First-principles data

Compound  Space group  Case  Theory  Remark  Result
neutral Ar atom interacting with a neutral Rb atom in vacuum  -  head-on approach along the lowest potential curve found, at the stated c.m. energy  scalar-relativistic r2SCAN  not checked against measurements  distance of closest approach (at 1 eV) 2.503 Å; distance of closest approach (at 3 eV) 2.184 Å; distance of closest approach (at 10 eV) 1.820 Å; distance of closest approach (at 30 eV) 1.468 Å; distance of closest approach (at 100 eV) 1.090 Å; distance of closest approach (at 300 eV) 0.804 Å
Al1 Li2 Pd1  F-43m  r2SCAN-relaxed structure  r2SCAN + Boltzmann transport with a constant mean free path  this method missed its lab check; the mean Hall coefficient's sign depends on the scattering that is assumed; the bands' parts of the mean Hall coefficient nearly cancel, so unequal scattering could change even its sign  ordinary weak-field Hall coefficient at 295 K (negative if electron-like) -0.061 ×10⁻¹⁰ m³/C